First-principles data

When Sr2AlO3F [No. 129] is calculated with hybrid DFT (HSE06), the calculated smallest direct band-gap energy Eg,dir is 5.92 eV.
When Ta2Mo2O11 [No. 166] is calculated with hybrid DFT (HSE06), the calculated smallest direct band-gap energy Eg,dir is 4.06 eV.
When Pb4SnTeS4 [No. 160] is calculated with HSE06+D3, the calculated smallest direct band-gap energy Eg,dir is 0.45 eV, the calculated SOC-corrected band gap is 0.00 eV, the volumetric mass density is 7.63 g/cm³ and the energy relative to competing phases is 38 meV atom⁻¹.
We ran hybrid DFT (HSE06) on MgGa2SnN4 [No. 121] and found that its calculated smallest direct band-gap energy Eg,dir is 2.44 eV and its calculated SOC-corrected band gap is 2.43 eV.
We ran hybrid DFT (HSE06) on Ba3CeCr2O9 [P-3m1] and found that its calculated smallest direct band-gap energy Eg,dir is 2.30 eV.
We ran hybrid DFT (HSE06) on Cu2HgSiTe2Se2 [No. 42] and found that its calculated smallest direct band-gap energy Eg,dir is 0.86 eV and its calculated SOC-corrected band gap is 0.59 eV.
We ran hybrid DFT (HSE06) on AlAsO3 [No. 62] and found that its calculated smallest direct band-gap energy Eg,dir is 4.95 eV.
When Sr2P2O7 [No. 2] is calculated with hybrid DFT (HSE06), the calculated smallest direct band-gap energy Eg,dir is 7.05 eV, the volumetric mass density is 3.81 g/cm³ and the energy relative to competing phases is 7 meV atom⁻¹. Measurements on Sr2P2O7 (α, Pna21) find a density of 3.65 g/cm³ (X-ray).
When AlSiSe3 [No. 162] is calculated with hybrid DFT (HSE06), the calculated smallest direct band-gap energy Eg,dir is 2.98 eV and the calculated SOC-corrected band gap is 2.51 eV.
We ran hybrid DFT (HSE06) on GaVO4 [I-4] and found that its calculated smallest direct band-gap energy Eg,dir is 5.25 eV and its calculated SOC-corrected band gap is 4.98 eV.
When SrZrSe3 [Pnma] is calculated with hybrid DFT (HSE06), the calculated smallest direct band-gap energy Eg,dir is 0.83 eV and the calculated SOC-corrected band gap is 0.78 eV.
When MgSn2O3 [No. 62] is calculated with hybrid DFT (HSE06), the calculated smallest direct band-gap energy Eg,dir is 2.03 eV.
We ran hybrid DFT (HSE06) on AgHg2GaS4 [No. 121] and found that its calculated smallest direct band-gap energy Eg,dir is 1.22 eV and its calculated SOC-corrected band gap is 1.22 eV.
When ZnBeSe2 [No. 122] is calculated with hybrid DFT (HSE06), the calculated smallest direct band-gap energy Eg,dir is 3.61 eV and the calculated SOC-corrected band gap is 3.47 eV.
We ran r2SCANh on Bi3InO6 [No. 148] and found that its calculated smallest direct band-gap energy Eg,dir is 3.44 eV, its calculated SOC-corrected band gap is 3.16 eV, its volumetric mass density is 8.42 g/cm³ and its energy relative to competing phases is 66 meV atom⁻¹.
When rhombohedral BaTiO3 [R3m] is calculated with hybrid DFT (HSE06), the calculated smallest direct band-gap energy Eg,dir is 4.33 eV and the calculated SOC-corrected band gap is 3.95 eV. In experiments on BaTiO3 (P4mm), the band gap is 3.4 eV (bulk). In experiments on BaTiO3 (tetragonal, P4mm), the smallest direct gap is 3.05 eV (single crystal, 298 K, from k^2 extrapolation, optical absorption edge).
When YSc3O6 [Ibca] is calculated with hybrid DFT (HSE06), the calculated smallest direct band-gap energy Eg,dir is 5.79 eV.
We ran hybrid DFT (HSE06) on AgCuAl2Se4 [No. 121] and found that its calculated smallest direct band-gap energy Eg,dir is 1.76 eV and its calculated SOC-corrected band gap is 1.69 eV.
We ran hybrid DFT (HSE06) on Sc3Cu3Sb4 [I-43d] and found that its calculated smallest direct band-gap energy Eg,dir is 0.64 eV and its calculated SOC-corrected band gap is 0.45 eV.
We ran HSE06+D3 on Sr2Bi2S5 [P-3m1] and found that its calculated smallest direct band-gap energy Eg,dir is 1.69 eV, its calculated SOC-corrected band gap is 1.03 eV, its volumetric mass density is 5.47 g/cm³ and its energy relative to competing phases is 64 meV atom⁻¹.
We ran hybrid DFT (HSE06) on Li4NpO5 [No. 87] and found that its calculated smallest direct band-gap energy Eg,dir is 4.27 eV, its volumetric mass density is 5.88 g/cm³ and its energy relative to competing phases is -17 meV atom⁻¹.
We ran hybrid DFT (HSE06) on Tl2Ag2GeTe4 [Ibam] and found that its calculated smallest direct band-gap energy Eg,dir is 0.80 eV and its calculated SOC-corrected band gap is 0.18 eV.
We ran hybrid DFT (HSE06) on ZnInSbTe [No. 160] and found that its calculated smallest direct band-gap energy Eg,dir is 1.02 eV and its calculated SOC-corrected band gap is 0.74 eV.
When pyrite-type ZnSe2 [Pa-3] is calculated with r2SCANh, the calculated smallest direct band-gap energy Eg,dir is 1.98 eV, the volumetric mass density is 5.94 g/cm³ and the energy relative to competing phases is 133 meV atom⁻¹.
We ran hybrid DFT (HSE06) on Ho2O2Se [P-3m1] (remark: 4f levels left out) and found that its calculated smallest direct band-gap energy Eg,dir is 3.28 eV.
We ran hybrid DFT (HSE06) on Ho2CuGe4O12 [No. 2] (remark: 4f levels left out) and found that its calculated smallest direct band-gap energy Eg,dir is 4.67 eV.
When BeAl2Te4 [No. 82] is calculated with hybrid DFT (HSE06), the calculated smallest direct band-gap energy Eg,dir is 2.49 eV, the calculated SOC-corrected band gap is 2.17 eV, the volumetric mass density is 4.70 g/cm³ and the energy relative to competing phases is 11 meV atom⁻¹.
We ran hybrid DFT (HSE06) on Ba2La2O5 [No. 12] and found that its calculated smallest direct band-gap energy Eg,dir is 4.35 eV.
We ran hybrid DFT (HSE06) on SrGeSe2 [No. 14] and found that its calculated smallest direct band-gap energy Eg,dir is 1.99 eV and its calculated SOC-corrected band gap is 1.98 eV.
We ran hybrid DFT (HSE06) on BaTiN2 [No. 129] and found that its calculated smallest direct band-gap energy Eg,dir is 1.99 eV and its calculated SOC-corrected band gap is 1.74 eV.
We ran hybrid DFT (HSE06) on cadmoindite (CdIn2S4) and found that its calculated smallest direct band-gap energy Eg,dir is 2.43 eV. Experiment gives it a smallest direct gap of 2.5 eV (300 K, reflectivity).
When SrGa2O4 [No. 4] is calculated with hybrid DFT (HSE06), the calculated smallest direct band-gap energy Eg,dir is 4.81 eV.